Q: What does r²SCAN give for Lu2SiO5 [P21/c]?
A: The ratio of bulk to shear moduli (K/G) is 2.17, the P-wave velocity V_P is 5.05 km s⁻¹, the transverse sound velocity is 2.70 km s⁻¹, the v_m is 3.01 km s⁻¹, the Debye characteristic temperature is 390 K and the minimum lattice thermal conductivity is 1.1 W/mK.

Q: What does r²SCAN give for YLaS3 [P21/m]?
A: The ratio of bulk to shear moduli (K/G) is 2.08, the P-wave velocity V_P is 5.31 km s⁻¹, the transverse sound velocity is 2.87 km s⁻¹, the v_m is 3.21 km s⁻¹, the Debye characteristic temperature is 331 K and the minimum lattice thermal conductivity is 0.74 W/mK.

Task: estimate the r²SCAN result for PtPd3S4 [P42/m].
Answer: ratio of bulk to shear moduli (K/G) 3.30, P-wave velocity V_P 4.92 km s⁻¹, transverse sound velocity 2.28 km s⁻¹, v_m 2.57 km s⁻¹, Debye characteristic temperature 296 K and minimum lattice thermal conductivity 0.79 W/mK

Task: estimate the r²SCAN result for RbHSeO4 [P1].
Answer: ratio of bulk to shear moduli (K/G) 1.93, P-wave velocity V_P 3.15 km s⁻¹, transverse sound velocity 1.74 km s⁻¹, v_m 1.94 km s⁻¹, Debye characteristic temperature 229 K and minimum lattice thermal conductivity 0.58 W/mK